According to rev-vdW-DF2, the band of the symmetric Si-Cl stretch of Cl bonded to Si (one mode per cell) at the reacting site after the step SiH2Cl2(g) → SiHCl2* + H* (at neighbouring atoms of two dimers in one row (bare Ge and bare Ge)) on clean Si(001)-(2×1) surface (computational cell 2.4 nm² in area) (remark: not checked against measurements; the product may have lower forms) has an infrared intensity (per cell, field normal to the surface) of 12 km/mol. According to B2GP-PLYP-D3(BJ)//ωB97X-D3(BJ), the gas-phase dissociative ionization e⁻ + InMe(NEt2) → InMe⁺ + NEt2 + 2 e⁻ (remark: not checked against measurements) has a thermochemical threshold energy at 0 K of 8.40 eV.